{"compound": "aluminum", "space_group": "Fm-3m", "system": "cleavage through a sheet of interstitial He in the (111) plane, He areal density 3.63 nm⁻², i.e. 1 per 4 in-plane primitive cells, uncharged cell, interlayer spacing 2.30 Å at the cut", "method": "PBEsol on rescaled r2SCAN geometries", "remark": "not checked against measurements; the guests by themselves already part the crystal", "E_seg per He atom (bulk → relaxed cleavage surface, negative values weaken cohesion) [eV]": -3.42, "change in relaxed work of separation ΔW_sep/W_sep,0 relative to the pure crystal [%]": -100.2, "relaxed work of separation W_sep (both surfaces combined) [J/m²]": -0.005}
{"compound": "Cu", "space_group": "Fm-3m", "system": "cleavage through a sheet of interstitial He in the (111) plane, 4.52 He per nm² or 1 per 4 primitive cells of the plane, neutral cell, cut between atomic planes 2.06 Å apart", "method": "PBEsol on rescaled r2SCAN geometries", "remark": "not checked against measurements; the guests' form in the crystal is probably only metastable", "E_seg per He atom (bulk → relaxed cleavage surface, negative values weaken cohesion) [eV]": -4.16, "change in relaxed work of separation ΔW_sep/W_sep,0 relative to the pure crystal [%]": -92.3, "relaxed work of separation W_sep (both surfaces combined) [J/m²]": 0.254}